[DFT-LDA] SnBiSbTe4 [R3m, no. 160]: calculated lowest direct band-gap energy E_dir = 0.204 eV